Computed values

Crystal & Space group & System & Functional & Remark & Result & experiment \\
\hline
neptunium nickel silicide NpNi$_{2}$Si$_{2}$ & I4/mmm & Pb$_\text{Si}$ defect, 1-in-16 replacement & PBEsol & - & lattice constant a 3.912 Å; c-axis lattice parameter 9.646 Å; mean distance between the dopant and its 5 nearest neighbours 2.575 Å; per-atom volume change ΔV/V$_{0}$ 2.589 % & - \\
MgO (magnesia) & P6$_{3}$mc & (11$\bar{2}$0) slab, 6.5 Å thick film & SCAN & doubtful: it includes the strain energy of another functional's geometry & specific surface energy 1.55 J/m2 & MgO (phase not stated): surface energy = 1.2 J/m² (single crystal, effective cleavage initiation energy, approximate mean, precracked and tested at 77 K, double-cantilever beam cleavage) \\
(110)-oriented intermetallic TaMnRuGa surface & F$\bar{4}$3m & 6.4 Å thick film & PBEsol & - & density of states N(E) averaged over approximately E$_{F}$ ± 0.2 eV 0.786 states/eV per atom; spin polarisation in the vicinity of the Fermi level -38.15 %; maximum spin magnetic moment on a single atom 3.009 μB & - \\
(110)-oriented intermetallic Ti$_{2}$NbRh$_{3}$ surface & P4/mmm & 8.2 Å thick film & HSE06 & - & density of states N(E) averaged over approximately E$_{F}$ ± 0.2 eV 0.597 states/eV per atom & - \\